Calculated properties

amorphous SiO2 surface with a coverage of 4.1 OH/nm², etch step (*O)Si(OH)3 + H2O(g) + NH3(g) → *OH + NH3(g) + Si(OH)4(g) (H2O breaking the last Si-O back bond, with NH3 as the proton's relay; once the site has reacted with 2 H2O), Si center with Si-O distances of 1.60, 1.61, 1.63 and 1.64 Å before reaction, 1.63 Å bond cleaved, 1.45 nm² simulation cell
functional: r²SCAN+rVV10
remark: one patch of a glass that a learned potential made; one site of one small amorphous model; the reference surface relaxed to a lower form; the surface is metastable, as it has a lower form
final-state length of the newly formed O–H bond: 0.96 Å

theta-Al2O3, N_{O}–H_{i} pair, charge 0, at a 3-fold site of O, Cs symmetry, atom: the defect's H, with 1 N as neighbours
functional: r2SCAN meta-GGA
on-site IFC along the stiffest principal axis (rest of the lattice fixed): 44.0 eV/Å²
on-site force constant along the intermediate principal axis (all other atoms fixed): 3.39 eV/Å²
smallest eigenvalue of the on-site force-constant matrix with all other atoms held fixed: 2.05 eV/Å²
ΔZPE (H − D, harmonic approximation): 91 meV

In-Ga-Zn oxide (amorphous, 5:1:3 metal atomic ratio), Zn atom (bonded to 4 O at 1.89 to 2.15 Å), non-defective cell, melt-quench realization 6
functional: r²SCAN with semicore states
remark: such values missed their lab check; a learned potential made the glass
⁶⁷Zn quadrupolar coupling constant C_Q: -25.8 MHz

wurtzite BeO, H_{i}, total magnetic moment 0 μB for q = +1 and 1 μB for q = 0, metastable configuration at q = 0
functional: HSE06 hybrid DFT
remark: one charge is never the lowest (negative U); such energies were too low in their lab check
E_abs for electron photoemission to the conduction band from q = 0 (vertical): 6.19 eV
vertical photoluminescence energy for hole capture at charge 0: 3.37 eV